r²SCAN predicts that Al₄Ca₅ [#12] has a distance between nearest aluminum atoms of 2.59 Å and a Ca–Al nearest-neighbor distance of 3.23 Å.
r²SCAN predicts that Rh2ZnIn [P4/mmm] has an elastic constant C11 of 303 GPa, an elastic constant C12 of 94.8 GPa, an elastic constant C13 of 145 GPa, an elastic constant C33 of 257 GPa, an elastic constant C44 of 106 GPa and an elastic constant C66 of 55.9 GPa.